Crystal	Symmetry	Method	Remark	Result
W3VS8	P-6m2	rSCAN	-	mean density of states in a window of roughly ±0.4 eV centred on EF 0.100 states/eV per atom; spin polarization near EF -51.55 %; highest spin magnetic moment among all atomic sites 0.926 μ_B
tetragonal Ag2Au8NbTa	#123	r2SCAN meta-GGA	-	mean density of states in a window of roughly ±0.4 eV centred on EF 0.438 states/eV per atom
orthorhombic Bi2Zr3As	#63	r2SCAN meta-GGA	-	mean density of states in a window of roughly ±0.4 eV centred on EF 0.506 states/eV per atom; VRH shear modulus G 64.27 GPa; Young's modulus E in the Hill approximation 159.4 GPa; Poisson's ratio (Voigt–Reuss–Hill average) 0.240; aggregate compressional wave velocity VP 4.544 km/s; vt (polycrystal) 2.657 km/s
orthorhombic Sn4ZnAlIn4Mg2	#23	mBEEF	doubtful	mean density of states in a window of roughly ±0.4 eV centred on EF 0.357 states/eV per atom